DFT results

crystal  system  functional  remark  harmonic wavenumber [cm-1]
amorphous HfO2 surface carrying 6.7 × 10¹⁴ OH/cm²  band of the bend of OH bonded to two Hf (the 3rd highest in wavenumber of 5 such; one mode per cell) at the reacting site before the step O-H* + MoO2Cl2 → O-MoO2Cl* + HCl, lateral cell size 1.2 nm²  rev-vdW-DF2  such values missed their lab check in r2SCAN+rVV10; one small patch, and a learned potential made the glass  742